{"compound": "Na-for-Ru substitution in amorphous Ru50Ti50", "system": "mean over sites", "method": "r2SCAN meta-GGA", "remark": "not checked against measurements; a learned potential made the glass; only 2 sites gave a value; sites were chosen for an easy hop of the host's atom", "Eb(solute–V_Ru), neighbouring pair, positive for attraction [eV]": 0.03}
{"compound": "Re-for-Ru substitution in amorphous Ru72B28", "system": "mean over sites", "method": "PBEsol on r2SCAN geometries", "remark": "not checked against measurements; a learned potential made the glass; sites were chosen for an easy hop of the host's atom", "Eb(solute–V_Ru), neighbouring pair, positive for attraction [eV]": -0.06, "migration barrier into a neighboring Ru vacancy [eV]": 0.82}